Simulation summary

rhombohedral Cd5S2Se3 in R3m, #160, (0001)-plane biaxial strain: -0.5% / GGA-PBEsol / lowest optical phonon at the zone centre (negative if imaginary): 24.55 cm⁻¹
tetragonal BaPRu in P4/nmm, #129 / AM05 / lowest optical phonon at the zone centre (negative if imaginary): 72.71 cm⁻¹